When CaBiO2Cl (I4mm) (scheme: MBD-FI, parts: layers) is calculated with HSE06+TS (on r2SCAN+rVV10's structures), the exfoliation energy from HSE06 with the Tkatchenko–Scheffler correction is 59.4 meV/Å².